Q: What does SevenNet-l3i5 (machine-learned potential) give for ZrCrSb2 in P-3m1 (remark: not the ground state; without LO-TO splitting)?
A: The top optical phonon is 197 cm-1.

Task: estimate the PBE result for a 2D sheet of ordered HfSe1.5S0.5.
Answer: mean electron mass 0.34 m_e